DFT results

We ran r²SCAN on Al5Co2MnPtNi (Pm) and found that its calculated band gap is 0.00 eV.
When WMo3Se6Te2 (P3m1) is calculated with rev-vdW-DF2, the mean electron effective mass is 0.56 m_e.
When Pb₃Sn₂ZnS₆ (No. 99) is calculated with LDA, the hole mass (harmonic mean over directions) is 0.149 m_e.
When WHfSi2O8 (Imm2) (+1% biaxial strain in the (001) plane) is calculated with r²SCAN, the energy relative to the unstrained cell is 2.562 meV/atom and the mean in-plane stress, positive in tension is 4.529 GPa.
When double perovskite La₂CrFeO₆ (No. 148) (uniaxial strain ε = -2% along [0001]) is calculated with revTPSS (remark: not the ground state), the net magnetic moment is 0.78 μB/atom.
When a free-standing 2D crystal of InGaS₂ (at the lattice parameters of InGaSe₂) is calculated with LDA, the mean electron effective mass is 0.20 m_e.
When BaNi₂B₂O₆ (No. 140) is calculated with PBE+U, the formation energy is -2.30 eV/atom.
We ran GGA-PBE on a free-standing 2D crystal of ScSnSbS₄ (remark: doubtful) and found that its ionization energy is 5.36 eV.
When Hf₂ZrAl (No. 25) (+1.6% isotropic strain within the (010) plane) is calculated with GGA-PBE, the density of states within about 0.2 eV of the Fermi level is 0.893 states/eV per atom, the mean Fermi velocity is 2.685 10⁵ m/s, the energy relative to the unstrained cell is 5.071 meV/atom and the mean in-plane stress, positive in tension is 2.429 GPa.
We ran r²SCAN on a free-standing 2D crystal of Bi₂Se₂Te (in-plane εxx = εyy = +2%) and found that its lowest optical phonon at the zone centre (negative if imaginary) is 38.23 cm⁻¹.
We ran GGA-PBEsol on Pb₂CrReO₆ (No. 225) (remark: doubtful) and found that its density is 10.38 g/cm³, its mean distance to the nearest neighbour is 2.114 Å, its lattice constant a is 7.823 Å and its mean distance from the Pb site to its 12 nearest neighbours is 2.766 Å.
When MgCdSe₂ (No. 160) (at the lattice parameters of MgZnSe₂) is calculated with MACE-MPA-0 (machine-learned potential) (remark: without LO-TO splitting), the highest zone-center phonon frequency is 310 cm-1.